Computed values

| crystal | space group | theory | remark | E_form [eV per atom] |
|---|---|---|---|---|
| Si3GeO8 | P-4m2 | DFT-PBEsol | doubtful: it includes the strain energy of another functional's geometry | -2.4 |